Calculated properties

With DFT-LDA, we obtain for GaZr3 (P63/mmc, hexagonal) a density of states within about 0.2 eV of the Fermi level of 0.878 states/eV per atom.
Calculations on InGa3P3Bi (R3m) with HSE06 hybrid DFT yield a density of states within about 0.2 eV of the Fermi level of 0.034 states/eV per atom.
Calculations on TaMnTe4 (P2/m) with rVV10 yield a density of states within about 0.2 eV of the Fermi level of 0.607 states/eV per atom, a spin polarisation near the Fermi level of 7.75 %, a shear modulus (Hill average) of 15.00 GPa, a Young's modulus (Hill average) of 38.56 GPa, a largest spin moment on one atom of 3.378 μB and a Poisson's ratio (Hill average) of 0.286.
With optB88-vdW, we obtain for TaGeAs (I4mm, tetragonal) a density of states within about 0.2 eV of the Fermi level of 0.419 states/eV per atom and a mean Fermi velocity of 7.173 10⁵ m/s.
Calculations on TiHf3CN3 (Pm-3m, cubic) with OFR2 yield a density of states within about 0.2 eV of the Fermi level of 0.360 states/eV per atom.
Calculations on ScInSe2 (R3m) with DFT (PBEsol) yield a density of states within about 0.2 eV of the Fermi level of 0.079 states/eV per atom, a shear modulus (Hill average) of 25.92 GPa, a Young's modulus (Hill average) of 65.42 GPa, an elastic constant C11 of 76.90 GPa, an elastic constant C12 of 25.88 GPa and an elastic constant C13 of 27.61 GPa.
With r²SCAN+rVV10, we obtain for Ni2LaB2 (C2/c, monoclinic) a density of states within about 0.2 eV of the Fermi level of 0.476 states/eV per atom.
Calculations on L12 CuAu3 (under biaxial strain of +2% in the (110) plane) with DFT (PBEsol) (remark: doubtful: the k-mesh, or the interpolation on it, may be too coarse) yield a density of states within about 0.2 eV of the Fermi level of 0.323 states/eV per atom and a mean Fermi velocity of 8.306 10⁵ m/s.